| Compound | System | Method | Remark | Result |
|---|---|---|---|---|
| SiH3SiH2(a) → SiH3(a) + SiH2(a) at the Si-terminated TaSi2(10-12) surface | - | harmonic transition-state theory on r2SCAN+rVV10//rev-vdW-DF2 | the same calculation in rev-vdW-DF2 missed its lab check on barriers; only an estimate, as no saddle converged | log10(k1/s⁻¹), forward step, T = 200 °C 10.5; log10(k1/s⁻¹), forward step, T = 300 °C 10.9; log10(k1/s⁻¹), forward step, T = 400 °C 11.1; log10(k_rev/s⁻¹) at 300 °C, per site at unit coverages 8.5 |
| gas-phase dissociative ionization e⁻ + i-C4H10 → iBu⁺ (rearranged) + H + 2 e⁻ | parent molecule: isobutane | r2SCAN-D4//ωB97X-D3(BJ) | - | minimum energy thermochemically required for the reaction at 0 K 10.56 eV |